TiCu3S4 in I-42m, neutral S vacancy defect, 32 atoms/cell | HSE06 | D(E) averaged from about 0.4 eV below to about 0.4 eV above E_F: 0.478 states/eV per atom
Ta3ReSe8 in Imm2, As substituting for Se (site 3 of 4), 6.25% As | rVV10 | D(E) averaged from about 0.4 eV below to about 0.4 eV above E_F: 0.418 states/eV per atom